Computed values

hydrogenated a-SiCN containing 21 atom % H (Si46N32C26H28 supercell), reaction Si-N + HF → Si-F + H-N of one molecule with one Si-N bond, one representative 1.79 Å bond, attacked Si coordinated by 3 N and 1 C, leaving N by 3 Si at 116° and 120° to that bond by transition-state theory on r2SCAN+rVV10 (remark: not checked against measurements; the glass is a bond-switching model; this glass's gap and easiest reactions may be those of defects; the attacked bond doesn't fully break; a higher saddle may lie on the way; no tunnelling or back reaction) → log10 of the rate constant in s⁻¹ (once the molecule is beside the bond, 400 °C) 1.0, log10 of the rate per bond in s⁻¹ (in equilibrium with the gas at 1 bar, 400 °C) -1.0, log10 of the rate constant in s⁻¹ (once the molecule is beside the bond, 900 °C) 5.8, log10 of the rate per bond in s⁻¹ (in equilibrium with the gas at 1 bar, 900 °C) 1.6
fluorine outdiffusion at the aluminum (111) surface, 2.0 at./nm² of F, subsurface-to-surface migration between the most stable sites, starting depth up to 2.15 Å by rev-vdW-DF2 + harmonic transition-state theory (remark: not checked against measurements) → log10 of the rate constant in s⁻¹ (200 °C) 9.3, log10 of the rate constant in s⁻¹ (300 °C) 9.9, log10 of the rate constant in s⁻¹ (400 °C) 10.3